Computed values

Formula  System  Method  Remark  Result
non-crystalline In–Ga–Zn oxide with [In]:[Ga]:[Zn] = 2:1:3  O atom (bonded to 2 In, 1 Ga and 1 Zn; 3.02 Å from the defect) at interstitial H (charge -1; as a hydroxyl; nearest metals Zn at 2.5 Å, Zn at 2.5 Å, In at 2.7 Å, Ga at 2.7 Å and Zn at 3.2 Å)  LAK on r2SCAN geometries  such values missed their lab check; a learned potential made the glass; it may ionize in a larger cell; metals trap two of the electrons, and in HSE06 such forms are almost never as stable as charge +1  ¹⁷O QCC (C_Q) 2.82 MHz
amorphous In-Ga oxide (In:Ga = 1:1)  O atom (bonded to 3 In and 1 Ga; 3.93 Å from the defect) at interstitial H (charge +1; as a hydroxyl; nearest metals In at 2.5 Å, Ga at 2.5 Å, Ga at 2.7 Å, Ga at 3.1 Å and Ga at 3.1 Å)  r²SCAN  such values missed their lab check; a learned potential made the glass; includes a lasting rearrangement of the glass  ¹⁷O QCC (C_Q) -1.73 MHz; electric field gradient asymmetry parameter 0.26
amorphous In-Ga-Zn oxide (In:Ga:Zn = 1:3:6)  O atom (bonded to 1 Ga and 2 Zn; to 1 In, 1 Ga and 2 Zn without the defect; 3.44 Å from the defect) at an O vacancy (charge +2; the missing O was bonded to 1 In, 1 Ga and 2 Zn; nearest metals Ga at 2.2 Å, Zn at 2.2 Å, Zn at 2.3 Å, In at 2.5 Å and Zn at 2.9 Å)  HSE06 on r2SCAN geometries  such values missed their lab check; a learned potential made the glass  ¹⁷O QCC (C_Q) 5.31 MHz
amorphous In-Ga-Zn oxide (In:Ga:Zn = 1:4:1)  O atom (bonded to 2 Ga and 2 Zn; 2.60 Å from the defect) at interstitial H (charge -1; as H on metal; nearest metals Ga at 1.6 Å, Zn at 1.8 Å, Ga at 2.8 Å, Ga at 2.9 Å and Ga at 3.0 Å)  LAK on r2SCAN geometries  such values missed their lab check; a learned potential made the glass; usually not the lowest form at this charge  ¹⁷O QCC (C_Q) 3.81 MHz
non-crystalline In–Ga–Zn oxide with [In]:[Ga]:[Zn] = 3:2:1  O atom (bonded to 2 Ga and 1 Zn; 1.86 Å from the defect) at interstitial H (charge +1; as a hydroxyl; nearest metals Zn at 2.4 Å, In at 2.5 Å, Zn at 2.5 Å, Ga at 2.6 Å and Zn at 2.7 Å)  HSE06 on r2SCAN geometries  such values missed their lab check; a learned potential made the glass  ¹⁷O QCC (C_Q) 4.36 MHz
melt-quenched amorphous InGaZnO$_{4}$ (quench rate 270 K/ps)  O atom (bonded to 1 In and 2 Zn; 3.77 Å from the defect) at two interstitial H from a split H2 (charge 0; as one H on metal and a hydroxyl; the metals nearest to either H are Zn at 1.7 Å, In at 2.1 Å, Zn at 2.5 Å, Zn at 2.5 Å and In at 2.7 Å)  LAK on r2SCAN geometries  such values missed their lab check; a learned potential made the glass  ¹⁷O QCC (C_Q) -2.97 MHz
indium zinc oxide (amorphous, 1 In per 2 Zn)  O atom (bonded to 4 Zn at 1.93 to 2.03 Å), defect-free, quenched sample 6  r²SCAN  such values missed their lab check; a learned potential made the glass; the sign means little, as η is near 1  ¹⁷O QCC (C_Q) 1.74 MHz; electric field gradient asymmetry parameter 0.99
amorphous In-Zn oxide (In:Zn = 2:1)  O atom (bonded to 2 In and 2 Zn; 2.93 Å from the defect) at interstitial H (charge +1; as a hydroxyl; nearest metals Zn at 2.3 Å, Zn at 2.4 Å, In at 2.7 Å, Zn at 2.9 Å and In at 2.9 Å)  LAK on r2SCAN geometries  such values missed their lab check; a learned potential made the glass  ¹⁷O QCC (C_Q) 2.76 MHz